At the RPBE at r2SCAN's lattice level, the Zn–Si complex (ZnGa–SiGa) in cubic gallium phosphide (charge 0, Cs symmetry) shows a mean bond length d_Si–P from the defect Si to its 4 nearest P atoms (64-atom host supercell, 1×1×1 k-mesh) of 2.280 Å.